Computed values

With r²SCAN+rVV10, we obtain for a cobalt atom occupying a palladium lattice site (Co$_{\mathrm{Pd}}$) in Pd1 Te4 Ti1 (P-3m1) (1 in 4) a substitution energy of 0.18 eV.
With r²SCAN+D3(BJ), we obtain for Sn2 Te8 Ti1 Zr1 (C2/m) a D(E) averaged from about 0.4 eV below to about 0.4 eV above E$_F$ of 0.437 states/eV per atom and a formation energy referenced to the R-3m phases of Zr$_3$TiTe$_8$ and Sn$_3$TiTe$_8$ of 11.85 meV/atom.
Calculations on a Ge1 Te4 Zn2(101) slab (I-42m) (10.6 Å film) with WC yield a calculated minimum direct band gap of 1.031 eV.
With HSE06 hybrid DFT, we obtain for Mn substituting for Fe in ZrFe4Au (F-43m) (1 in 16) a D(E) averaged from about 0.4 eV below to about 0.4 eV above E$_F$ of 0.486 states/eV per atom, a spin polarization ratio near the Fermi energy of -21.66 %, a total spin magnetic moment of the cell of 43.27 Bohr magnetons and a maximum spin magnetic moment on a single atom of 3.932 Bohr magnetons.